First-principles data

formula & symmetry & method & shear modulus [GPa] & Young's modulus of elasticity [GPa] & Poisson's ratio & crystallographic density Dx [g/cm3] & K [GPa] & elastic anisotropy (universal index) \\
\hline
BiRuTe & P21/c & r2SCAN & 69.1 & 171 & 0.23 & 10.3 & 106 & 0.38 \\
tetragonal Zr4Y5 & I4/mmm & r2SCAN & 22.4 & 58.8 & 0.31 & 5.28 & 52.7 & 2.6 \\